Task: estimate the HSE06@PBE result for monoclinic Al₂GaInO₆ (space group Cm).
Answer: calculated E_gap 4.38 eV